ordered Sr0.75Ca0.25O (#221) / HSE06 hybrid DFT / unit-cell edge length a 5.087 angstrom / volumetric mass density 4.629 g/cm³ / mean nearest-neighbour distance 2.543 angstrom / average distance from Sr to its 6 nearest neighbors 2.543 angstrom